Calculated properties

Q: What does r2SCAN+rVV10 on rescaled r2SCAN geometries give for Br_{i} in tetragonal CuAl2 (space group I4/mcm, No. 140) (1 bar Br2 atmosphere, in the absence of compound formation) (remark: not checked against measurements; the small cell strains the interstitial, raising its energy)?
A: The log10 of the bromine solubility (atoms per host atom) at 100 °C is -38.3, the log10 of the bromine solubility (atoms per host atom) at 400 °C is -23.5 and the log10 of the bromine solubility (atoms per host atom) at 800 °C is -16.6.

Task: estimate the r2SCAN meta-GGA result for Br trapped at a vacancy in cubic Ir (space group Fm-3m, No. 225) (vacancies in thermal equilibrium, HBr and H2 partial pressures of 1 bar each, neglecting compound formation) (remark: not checked against measurements).
Answer: log10 of the bromine solubility (atoms per host atom) at 100 °C -76.9, log10 of the bromine solubility (atoms per host atom) at 400 °C -44.3 and log10 of the bromine solubility (atoms per host atom) at 800 °C -29.1

Q: What does PBEsol on rescaled r2SCAN geometries give for Br trapped at a vacancy in W (space group Im-3m) (vacancies in equilibrium, under 1 bar of Br2, if no compound forms) (remark: not checked against measurements)?
A: The log10 of the bromine solubility (atoms per host atom) at 100 °C is -58.2, the log10 of the bromine solubility (atoms per host atom) at 400 °C is -33.9 and the log10 of the bromine solubility (atoms per host atom) at 800 °C is -22.5.